DFT results

Q: What does SevenNet-0 (machine-learned potential) give for VNbTi₂O₈ (Pmmm)?
A: The softest optical mode frequency at q = 0 (negative if unstable) is -160.6 cm⁻¹.

Q: What does PBE give for ScBN₂ (P3m1) (remark: doubtful: the cell is unstable against strain in DFT)?
A: The elastic tensor component C11 is -17650 GPa, the elastic tensor component C12 is 17940 GPa, the elastic tensor component C13 is 140.1 GPa, the elastic tensor component C33 is 392.4 GPa and the elastic tensor component C44 is -1731 GPa.

Task: estimate the PBE result for a sheet of MoW₂S₆ (uniaxial strain εxx = +4.8%, x ∥ shortest lattice vector).
Answer: CBM effective mass 0.35 m₀

Task: estimate the GW (G0W0@PBE) result for HfSnO₄ (P-42₁m).
Answer: calculated bandgap energy 3.80 eV

Task: estimate the PBEsol result for NiCo₂FeB₂ (Fmm2) (biaxial ε∥ = -3%, (100) plane).
Answer: net spin moment 0.63 μB per atom

Task: estimate the PET-OMat-S (machine-learned potential) result for Cr₂Ca₂O₅ (Pbam) (remark: not the ground state).
Answer: atomic volume 12.3 Å³ per atom

Task: estimate the PBE result for Te (Pm-3m).
Answer: total density of states (TDOS) at EF 0.571 states/eV per atom and mean Fermi velocity ⟨vF⟩ 15.63 10⁵ m/s

Q: What does AM05 give for RuZrWN₃ (P-6)?
A: The DOS near EF (about ±0.2 eV) is 0.700 states/eV per atom.